[r2SCAN meta-GGA] Pb8LiRb7O12 (P1), (001) slab: γ_surf = 0.4 J/m2